Simulation summary

Within DFT (LDA), TiHfGe2 (P-6m2) is found to have a calculated band gap of 0.00 eV.
NaLi7O4 (Cm) was studied in HSE06@PBE, where its calculated band gap equals 6.04 eV.
Within PBE0@PBE, In3GaSe4 (P3m1) (uniaxial strain ε = -1% along [1-100]) is found to have a calculated band gap of 1.70 eV.
Al2PAs (R-3m) ((0001) in-plane biaxial strain of -1%) was studied in revPBE, where its calculated band gap equals 0.00 eV.